Calculated properties

Y-doped polar orthorhombic (Pca2_1) ZrO₂ with Y on 6.25% of cation sites, compensating vacancies on 1.56% and uncompensated vacancies on 1.56% of the O sites, zero stress, single Zr₃₀Y₂O₆₂ SQS, single domain, axis 1 ∥ long axis, axis 3 ∥ P (fluorite reference) by PBEsol (remark: not checked against measurements) => piezoelectric coefficient e33 -1.49 C/m², piezoelectric coefficient e31 -0.76 C/m², piezoelectric coefficient e32 -1.46 C/m², piezoelectric coefficient e15 -0.10 C/m², piezoelectric coefficient e24 0.82 C/m²
a-Si₃N₄ with 4.3 NH₂/nm² and 4.3 NH/nm², reaction N-H* + AlCl3 → N-AlCl2* + HCl, 1.16 nm² supercell by ωB97M-V//r2SCAN+rVV10 (remark: r2SCAN+rVV10 missed its lab check on barriers; its edge-sharing tetrahedra may be unusually reactive; one patch of a glass that a learned potential made; the slab has a lower form) => energy barrier with respect to the adsorbed state 1.11 eV, apparent barrier (transition state vs. separated reactants) -1.45 eV
reaction ScBr* → Sc* + Br* on Al/Sc-terminated Al3Sc(111) precovered with 12.1 N per nm², surface cell area 1.16 nm² by optB88-vdW//rev-vdW-DF2 (remark: the same calculation in rev-vdW-DF2 missed its lab check on clean surfaces' barriers; the surface itself rearranges; the layer rearranges into a higher form than its reference, and a lower one may exist; the layer rearranges into a lower form than its reference; an adsorbed state may be short-lived; the layer has a lower arrangement that the search missed; the barrier may be too high, as the path starts above the reactants' lowest state; the saddle has no imaginary mode on a rigid slab; may include a further rebuilding of the surface) => reverse activation barrier from the separately adsorbed products 0.71 eV
amorphous In-Ga-Zn oxide (In:Ga:Zn = 4:1:1), O atom (bonded to 3 In and 1 Zn; 3.21 Å from the defect) at interstitial H (charge -1; as a hydroxyl; nearest metals Ga at 2.5 Å, In at 2.6 Å, In at 2.7 Å, Ga at 2.8 Å and In at 3.1 Å) by r2SCAN (remark: such values missed their lab check; a learned potential made the glass; metals trap two of the electrons, and in HSE06 such forms are almost never as stable as charge +1; includes a lasting rearrangement of the glass) => oxygen-17 quadrupolar coupling C_Q 1.90 MHz, EFG asymmetry parameter η 0.67
the second transition state in the aqueous cleavage of the Si-N bond of Si(OH)3-NHCH3 (a cluster model of SiCN) by OH⁻, 3 further explicit waters, etchant at 1 mol/L, associative path; at this point: H transfer by B3LYP-D4/C-PCM => Si–N(leaving group) distance 1.882 Å, unsigned wavenumber of the imaginary mode 824 cm-1
gas-phase dissociative electron attachment e⁻ + GeMe3(OSiH3) → GeMe3⁻ + SiH3O by PBE0-D3(BJ)//ωB97X-D3(BJ) (remark: not checked against measurements) => thermochemical threshold Eth(0 K) 3.53 eV
Ru(0001), with a quarter layer of O in hcp hollows (2×2), C atom (in C9H9O3Ru; bonded to 2 H, C and Ru; C-C 1.42 Å, C-Ru 2.25 Å) of the adsorbed product of the step Ru(dmbd)(CO)3 → C9H9O3Ru* + H* (Ru(dmbd)(CO)3 dissociates at a C-H bond of one of the diene's methyls; dmbd = 2,3-dimethylbutadiene), coverage 0.99 per nm² by r2SCAN+rVV10 (remark: the product may have lower forms) => shortest C–H bond 1.08 Å, longest C-H bond distance 1.09 Å, perpendicular height above the outermost heavy atom of the adsorbate-free substrate 3.3 Å
amorphous InGaZnO₄, Zn atom (neighbours O at 2.07, 2.08, 2.11, 2.16 and 2.16 Å; nearest metal Zn at 2.71 Å; 3.2 Å from the defect) at interstitial H (charge +1; as a hydroxyl; nearest metals Zn at 2.4 Å, In at 2.7 Å, In at 2.9 Å, Zn at 2.9 Å and In at 2.9 Å) by HSE06 on r2SCAN geometries (remark: such values missed their lab check; a learned potential made the glass; includes a lasting rearrangement of the glass) => ⁶⁷Zn quadrupolar coupling constant C_Q 8.7 MHz, EFG asymmetry parameter η 0.36